Mn2Ge (P-62m) was studied in DFT-PBEsol, where its electrical resistivity along the a axis at 300 K equals 54 μΩ·cm and its ρ (I ∥ c) at 300 K equals 24 μΩ·cm.

Within r2SCAN+rVV10 and r2SCAN, SeS (C2) (remark: signs depend on the cell's orientation) is found to have a piezoelectric stress coefficient e$_{14}$ of -0.17 C/m², a piezoelectric stress coefficient e$_{16}$ of -0.01 C/m², a piezoelectric stress coefficient e$_{21}$ of 0.04 C/m², a piezoelectric stress coefficient e$_{22}$ of -0.11 C/m², a piezoelectric stress coefficient e$_{23}$ of -0.10 C/m² and a piezoelectric stress coefficient e$_{25}$ of -0.13 C/m².

Within r2SCAN+rVV10, TaOI$_{2}$ (C2/m) is found to have a calculated minimum vertical gap between the valence and conduction bands of 1.25 eV and a calculated SOC-corrected band gap of 1.07 eV.

Within DFT-r2SCAN, Tl$_{6}$TeO$_{12}$ (R-3) (remark: without LO-TO splitting) is found to have an ω$_{max}$(Γ) of 694 cm^-1.

Ba2Ag2TeSeF2 (P4mm) was studied in DFT-r2SCAN, where its single-crystal elastic constant C11 equals 93.1 GPa, its single-crystal elastic constant C12 equals 26.4 GPa, its single-crystal elastic constant C13 equals 39.5 GPa, its single-crystal elastic constant C33 equals 55.1 GPa, its single-crystal elastic constant C44 equals 25.2 GPa and its single-crystal elastic constant C66 equals 18.3 GPa.

KSi2BO6 (P212121) was studied in DFT-r2SCAN, where its maximum thickness-shear electromechanical coupling coefficient k² equals 0.5 %, its largest effective transverse piezoelectric coefficient of a clamped film equals 0.12 C/m² and its largest piezoelectric energy harvesting (PEH) figure of merit equals 0.31 GPa.

Within r2SCAN + SOC, electrons in the conduction band of Sm$_{3}$AuO$_{6}$ (P-1) is found to have a maximum S²σ/τ at 300 K of 9.2 ×10¹⁰ W/(m K² s), a maximum S²σ/τ at 600 K of 17 ×10¹⁰ W/(m K² s) and a maximum S²σ/τ at 900 K of 23 ×10¹⁰ W/(m K² s).

Within r2SCAN+rVV10, Ca3SbP (Pmmn) is found to have a vibrational Helmholtz free energy at 50 K of 29 meV atom⁻¹, a vibrational Helmholtz free energy at 100 K of 25 meV atom⁻¹, a vibrational Helmholtz free energy at 200 K of 5 meV atom⁻¹, a vibrational Helmholtz free energy at 298 K of -26 meV atom⁻¹, a vibrational Helmholtz free energy at 600 K of -164 meV atom⁻¹ and a vibrational Helmholtz free energy at 1000 K of -407 meV atom⁻¹.